## OH⁻-mediated Ga–P bond scission in the GaP model cluster Ga(OH)<sub>2</sub>(H<sub>2</sub>O)-PH<sub>2</sub> in water, 4 further explicit waters, etchant at 1 mol/L, hydrolysis
LC-ωPBE-D3(BJ)/SMD//B3LYP-D4 results
remark: this method missed its lab check; the change with temperature is unreliable; the vibrations don't confirm a saddle; the metal has fewer neighbors than in many solids, so may react far more easily than its film; the metal may hold too few waters; ωB97M-V's barriers on metals are below measured ones
lg(k/s⁻¹) per bond from Eyring theory at 80 °C and c(etchant) = 1 mol/L: -0.7

## Ru-terminated CsCl-type RuAl(111) with a flat, clean surface, primitive surface cell
r2SCAN results
change in the topmost interlayer distance, relative to its unrelaxed value: -16.9 %

## β-Ga2O3 (space group C2/m), Rh on Ga's site, on the 4i site with 6 O neighbours at a mean 2.00 Å
r2SCAN with HSE06 band edges results
remark: less sure for a partly filled d or f shell; the host's gap may be too narrow
charge-state transition level (0/+1) referenced to the VBM: 1.81 eV
charge-state transition level (0/+1) under the CBM: 2.39 eV

## Si0.5Ge0.5(100)-(2×1), with one H on each dimer atom, reaction Ge-H* + PCl3 → Ge-Cl* + PHCl2, 1.22 nm² cell
r2SCAN+rVV10 results
remark: not checked against measurements; one random arrangement of the alloy
energy of the adsorbed products relative to the separated reactants: -0.70 eV
energy of the separated products relative to the separated reactants: -0.41 eV
product desorption energy: 0.29 eV

## hydrogenated amorphous silicon carbon nitride (SiCN:H) with 39 at.% H (model composition Si<sub>36</sub>N<sub>22</sub>C<sub>28</sub>H<sub>54</sub>), reaction Si-CH3 + H2S → Si-SH + CH4 of one molecule with one Si-CH3 bond, mean over 3 typical bonds
r2SCAN on r2SCAN+rVV10 geometries results
remark: barely checked against measurements; the glass is a bond-switching model; probably about 0.2 eV too low, to judge by coupled cluster on molecules
barrier height ΔE‡ relative to the infinitely separated molecule and glass: 2.35 eV
activation energy relative to the molecule's lowest-energy state next to the bond: 2.38 eV

## aqueous reaction with reactants SiF(OSiH<sub>3</sub>)<sub>3</sub> and NH<sub>2</sub>OH and products SiF(ONH<sub>2</sub>)(OSiH<sub>3</sub>)<sub>2</sub> and SiH<sub>3</sub>(OH), undissociated molecules at 1 mol/L in pure water, no explicit solvent
r2SCAN-D4/SMD//B3LYP-D4 results
remark: checked against only a few measurements
change in Gibbs energy on reaction at 25 °C: 18.4 kJ mol⁻¹

## chlorine at the coincidence-lattice interface between Ru(0001) and the Si-terminated (111) face of cubic 3C-SiC, one solute atom per 0.76 nm², matched at 4:3 surface cells, rotated by 30°, SiC strained by 1.4% and 1.4%
r2SCAN results
remark: this method missed its lab check; an idealized interface, with no sites tried inside the SiC
Rice-Wang strengthening energy per solute atom (positive = strengthening, negative = embrittling), solute remaining on the Ru surface: -4.34 eV
solute-induced change in work of separation, with the solute on the Ru side after fracture: -0.91 J/m²

## amorphous InGaZnO<sub>4</sub> with an areal OH density of 6.9 groups/nm², reaction O-H* + O-AlMe(OiPr)* → (O)2Al(OiPr)* + CH4 (later ligand exchange; following O-H* + AlMe2(OiPr) → O-AlMe(OiPr)* + CH4; the grafted Al is bonded to two O of the surface), 1.16 nm² cell
rev-vdW-DF2//r2SCAN+rVV10 results
remark: not checked against measurements; one patch of a glass that a learned potential made
energy of reaction to the separated products: 0.76 eV
ΔE<sub>rxn</sub> (separated products, best site found): 0.49 eV
ΔE(ads. products), pre-desorption reaction energy: 0.59 eV
E<sub>des</sub> of the gaseous product: 0.17 eV

## substitutional silicon defect (Si_C) near the SiO<sub>2</sub>-on-SiC interface (4H polytype, (11-20) plane), 0.3 Å into the 4H-SiC from interface 2, at a site bonded to 1 O + 3 Si
HISS results
remark: one site in one model; includes a wider rearrangement of the stack; its depth differs with its charge; the same calculation in HSE06 missed its lab check
effective correlation energy U for defect charge q = +1: 0.00 eV
effective correlation energy U for defect charge q = 0: 2.90 eV
effective correlation energy U for defect charge q = -1: -1.43 eV

## magnesium oxide MgO (space group Fm-3m), struck Mg lattice atom, bonded to 6 O, 184-atom cell at 0 K, kicked along [-1 -0.15 0.14], 12° from pointing at a bonded neighbour, on a line that passes 0.4 Å from the O atom 2.0 Å ahead, one trajectory after a recoil of 81 eV
r2SCAN results
remark: not checked against measurements
stored defect energy after relaxation: 9.40 eV

## a free-standing (011) film of 8 cation layers cut from polar orthorhombic (Pca21) Hf0.5Zr0.5O2, polar axis c, Hf and Zr in alternate planes, 1×2 cell, with 3 × (F⁻ added on the positive face and O replaced by F on the negative face) per 75 Å² cell
one-shot HSE06 on r2SCAN+rVV10 orbitals and geometries results
remark: not checked against measurements; the k-mesh can miss a band edge
E<sub>vac</sub> − E<sub>CBM</sub>(bulk) at the positive polar face: 2.11 eV
EA (bulk band edge, negative polar face): 2.11 eV

## Rh-on-Rh(111) thermal ALD (precursor: Rh(COD)(acac), reactant: N<sub>2</sub>H<sub>4</sub>), doses: 10 Pa for 2 s then 100 Pa for 10 s, with 5 s purges, acac: acetylacetonate, cod: 1,5-cyclooctadiene
a mean-field microkinetic model on rev-vdW-DF2 (worse than guessing on published processes) results
remark: this model missed its lab check; the model has no sink for the precursor's carbon, so any that stays limits growth; no growth of Rh, with solid C favoured; that may be false, as this functional puts deposition too far uphill
net per-cycle Rh growth at 100 °C: 0.00 atoms/nm²
net per-cycle Rh growth at 200 °C: 0.00 atoms/nm²
net per-cycle Rh growth at 300 °C: 0.00 atoms/nm²